First-principles data

Cr-Pd-Ga compound CrPd6Ga (space group #123) / DFT-r2SCAN / calculated electronic band gap: 0.00 eV
potassium nickel chloride K2NiCl4 (space group #139) / DFT-HSE06 / calculated E_g^dir: 4.23 eV